Computed values

MnFeCo$_6$ (Amm2), Ne at an interstitial site / r2SCAN (remark: with the framework broken) / Ne binding energy (one added atom) -7.96 eV
Co$_4$Ni$_{15}$Ge (P4/mmm), Ne at an interstitial site / r2SCAN (remark: with the framework broken) / Ne binding energy (one added atom) -7.49 eV
monoclinic Nb$_6$C$_5$, Ne at an interstitial site / r2SCAN / Ne binding energy (one added atom) -4.58 eV / relaxation volume of one Ne interstitial 11.7 Å3 / change in total magnetization of the cell upon insertion of one Ne atom 0.00 μ_B
Pd$_6$Ag$_3$Te (P2$_1$/m), Ne at an interstitial site / r2SCAN (remark: with the framework broken) / Ne binding energy (one added atom) -3.31 eV